Simulation summary

Ge4 Si6 W5 (P1, No. 1), Zn dopant on a Ge site (Zn_Ge) (site 4 of 4), 1 in 8 / DFT (PBEsol) / substitution energy 0.40 eV
Al1 As1 Ca2 Cd2 (P-6, No. 174), Pb dopant on an As site (Pb_As) (next to 3 Ca and 6 Cd), 1 in 6 / PET-OMAD-S (machine-learned potential) / substitution energy 0.71 eV
Al2 C4 Mo3 Ti3 (P3m1, No. 156), W dopant on a Mo site (W_Mo) (site 3 of 3), 1 in 12 / SevenNet-0 (machine-learned potential) / substitution energy 0.07 eV
NbRh (P4/mmm), Mo substituting for Nb, 1 in 16 / DFT (PBEsol) (remark: doubtful) / substitution energy 0.22 eV